Relaxed structures from a DFT study of the Si-terminated fluorite CoSi2(111) / 3 atomic planes of Ta-terminated rock-salt TaN(111) / Si-terminated fluorite CoSi2(111) junction

They can include metastable forms and reference structures, such as a clean host or a free molecule. Learned potentials proposed many of the starting structures, and made any amorphous part.

One of the parted halves (36 Co and 72 Si atoms), relaxed in r2SCAN with the first 54 atoms held:
108
Lattice="11.2537 0 0 -5.6269 9.746 0 0 0 42" pbc="T T F"
Si 1.876 1.083 6.5
Si 5.627 1.083 6.5
Si 9.378 1.083 6.5
Si 0 4.332 6.5
Si 3.751 4.332 6.5
Si 7.502 4.332 6.5
Si -1.876 7.58 6.5
Si 1.876 7.58 6.5
Si 5.627 7.58 6.5
Co 0 0 7.272
Co 3.751 0 7.272
Co 7.502 0 7.272
Co -1.876 3.249 7.272
Co 1.876 3.249 7.272
Co 5.627 3.249 7.272
Co -3.751 6.497 7.272
Co 0 6.497 7.272
Co 3.751 6.497 7.272
Si 0 2.166 8.043
Si 3.751 2.166 8.043
Si 7.502 2.166 8.043
Si -1.876 5.414 8.043
Si 1.876 5.414 8.043
Si 5.627 5.414 8.043
Si -3.751 8.663 8.043
Si 0 8.663 8.043
Si 3.751 8.663 8.043
Si 0 0 9.574
Si 3.751 0 9.574
Si 7.502 0 9.574
Si -1.876 3.249 9.574
Si 1.876 3.249 9.574
Si 5.627 3.249 9.574
Si -3.751 6.497 9.574
Si 0 6.497 9.574
Si 3.751 6.497 9.574
Co 0 2.166 10.345
Co 3.751 2.166 10.345
Co 7.502 2.166 10.345
Co -1.876 5.414 10.345
Co 1.876 5.414 10.345
Co 5.627 5.414 10.345
Co -3.751 8.663 10.345
Co 0 8.663 10.345
Co 3.751 8.663 10.345
Si 1.876 1.083 11.117
Si 5.627 1.083 11.117
Si 9.378 1.083 11.117
Si 0 4.332 11.117
Si 3.751 4.332 11.117
Si 7.502 4.332 11.117
Si -1.876 7.58 11.117
Si 1.876 7.58 11.117
Si 5.627 7.58 11.117
Si -0.014 2.156 12.659
Si 3.737 2.156 12.659
Si 7.489 2.156 12.658
Si -1.889 5.405 12.658
Si 1.862 5.404 12.659
Si 5.613 5.405 12.658
Si -3.765 8.653 12.658
Si -0.013 8.653 12.659
Si 3.737 8.653 12.658
Co 1.862 1.073 13.411
Co 5.613 1.073 13.411
Co 9.365 1.074 13.411
Co -0.014 4.322 13.411
Co 3.737 4.322 13.411
Co 7.489 4.322 13.411
Co -1.889 7.571 13.411
Co 1.862 7.57 13.411
Co 5.613 7.571 13.411
Si 1.863 3.24 14.189
Si 5.614 3.241 14.189
Si 9.365 3.24 14.189
Si -0.013 6.489 14.189
Si 3.738 6.489 14.189
Si 7.49 6.489 14.188
Si -1.888 9.738 14.189
Si 1.863 9.738 14.188
Si 5.614 9.738 14.189
Si 1.862 1.072 15.714
Si 5.613 1.073 15.714
Si 9.364 1.073 15.714
Si -0.014 4.321 15.714
Si 3.737 4.321 15.714
Si 7.488 4.321 15.714
Si -1.89 7.57 15.714
Si 1.861 7.57 15.714
Si 5.612 7.57 15.714
Co 1.861 3.237 16.475
Co 5.612 3.238 16.475
Co 9.364 3.238 16.476
Co -0.015 6.486 16.476
Co 3.736 6.486 16.476
Co 7.487 6.486 16.475
Co -1.89 9.735 16.476
Co 1.861 9.736 16.475
Co 5.612 9.735 16.475
Si -0.014 2.154 17.133
Si 3.737 2.154 17.134
Si 7.488 2.155 17.134
Si -1.891 5.404 17.133
Si 1.861 5.403 17.134
Si 5.612 5.403 17.134
Si -3.766 8.651 17.133
Si -0.014 8.652 17.134
Si 3.737 8.652 17.134

One of the parted halves (36 Co, 13 N, 72 Si and 26 Ta atoms), relaxed in r2SCAN with the first 54 atoms held:
147
Lattice="11.2537 0 0 -5.6269 9.746 0 0 0 42" pbc="T T F"
Si 0.001 0.017 29.713
Si 3.752 0.017 29.713
Si 7.504 0.017 29.713
Si -1.874 3.266 29.713
Si 1.877 3.266 29.713
Si 5.628 3.266 29.713
Si -3.75 6.514 29.713
Si 0.001 6.514 29.713
Si 3.752 6.514 29.713
Co 0.001 2.183 30.485
Co 3.752 2.183 30.485
Co 7.504 2.183 30.485
Co -1.874 5.431 30.485
Co 1.877 5.431 30.485
Co 5.628 5.431 30.485
Co -3.75 8.68 30.485
Co 0.001 8.68 30.485
Co 3.752 8.68 30.485
Si 1.877 1.1 31.256
Si 5.628 1.1 31.256
Si 9.379 1.1 31.256
Si 0.001 4.348 31.256
Si 3.752 4.348 31.256
Si 7.504 4.348 31.256
Si -1.874 7.597 31.256
Si 1.877 7.597 31.256
Si 5.628 7.597 31.256
Si 0.001 2.183 32.787
Si 3.752 2.183 32.787
Si 7.504 2.183 32.787
Si -1.874 5.431 32.787
Si 1.877 5.431 32.787
Si 5.628 5.431 32.787
Si -3.75 8.68 32.787
Si 0.001 8.68 32.787
Si 3.752 8.68 32.787
Co 1.877 1.1 33.558
Co 5.628 1.1 33.558
Co 9.379 1.1 33.558
Co 0.001 4.348 33.558
Co 3.752 4.348 33.558
Co 7.504 4.348 33.558
Co -1.874 7.597 33.558
Co 1.877 7.597 33.558
Co 5.628 7.597 33.558
Si 0.001 0.017 34.33
Si 3.752 0.017 34.33
Si 7.504 0.017 34.33
Si -1.874 3.266 34.33
Si 1.877 3.266 34.33
Si 5.628 3.266 34.33
Si -3.75 6.514 34.33
Si 0.001 6.514 34.33
Si 3.752 6.514 34.33
Ta 6.025 0.124 19.214
Ta 5.067 3.083 19.236
Ta 2.003 3.849 19.235
Ta -1.04 4.5 19.215
Ta 4.198 6.121 19.235
Ta -1.873 7.598 19.21
Ta 6.282 8.433 19.216
Ta 2.834 0.888 19.286
Ta 7.215 5.286 19.287
Ta 1.216 6.879 19.286
Ta -0.201 1.612 19.41
Ta 8.106 2.297 19.409
Ta 3.36 9.149 19.411
N -0.574 6.209 20.286
N -3.726 7.172 20.287
N -1.315 9.418 20.284
N 3.441 2.667 20.406
N 5.371 4.921 20.406
N 2.453 5.466 20.406
N 1.076 0.338 20.529
N 8.573 4.038 20.529
N 1.617 8.681 20.527
N 6.469 1.769 20.603
N 0.162 3.293 20.603
N 4.635 7.992 20.603
N 9.382 1.103 20.847
Ta -2.376 5.905 21.448
Ta -0.15 8.011 21.448
Ta -3.087 8.885 21.449
Ta 4.708 1.339 21.623
Ta 1.699 2.13 21.607
Ta 6.707 3.68 21.608
Ta 0.67 5.032 21.624
Ta 5.886 6.682 21.623
Ta 2.86 7.244 21.606
Ta 3.755 4.352 21.813
Ta 7.68 0.413 22.111
Ta -1.619 2.922 22.111
Ta 5.206 9.717 22.111
Si 3.689 2.331 23.713
Si 5.541 5.303 23.714
Si -1.587 5.371 23.686
Si 2.041 5.42 23.713
Si -3.941 8.47 23.689
Si -0.083 8.959 23.687
Si 0.112 2.099 23.786
Si 7.529 2.321 23.788
Si 3.629 8.632 23.787
Co -1.871 7.599 23.935
Co 1.898 0.913 24.107
Co 7.664 4.462 24.105
Co 1.706 7.681 24.102
Co 9.383 1.102 24.269
Co 5.655 1.257 24.313
Co 0.126 4.254 24.314
Co 5.488 7.544 24.316
Co 3.756 4.352 24.58
Si 3.759 0.028 25.107
Si 7.468 0.06 25.144
Si -1.815 3.281 25.145
Si -3.754 6.515 25.107
Si 0.011 6.51 25.106
Si 5.616 9.711 25.146
Si 1.92 3.185 25.198
Si 5.683 3.345 25.2
Si 3.664 6.524 25.199
Si -1.87 7.6 26.543
Si 1.882 1.053 26.602
Si 9.384 1.103 26.635
Si 7.551 4.377 26.603
Si 1.838 7.625 26.601
Si 5.632 1.142 26.657
Si 0.04 4.332 26.656
Si 5.599 7.581 26.658
Si 3.758 4.352 26.807
Co 0.006 0.012 27.389
Co 3.767 0 27.355
Co 7.5 0.023 27.388
Co 1.883 3.198 27.434
Co -1.863 3.274 27.389
Co 5.693 3.305 27.436
Co -3.733 6.536 27.355
Co -0.016 6.518 27.355
Co 3.695 6.552 27.435
Si -0.013 2.166 28.191
Si 3.797 2.163 28.192
Si 7.533 2.178 28.192
Si -1.873 5.442 28.187
Si 1.842 5.409 28.192
Si 5.631 5.48 28.193
Si -3.738 8.681 28.187
Si 0 8.675 28.187
Si 3.749 8.708 28.191
